DFT results

WC predicts that MnZnTe₂ (Cm) (using the CdMnTe₂ cell parameters) has a maximum local spin moment of 4.196 Bohr magnetons.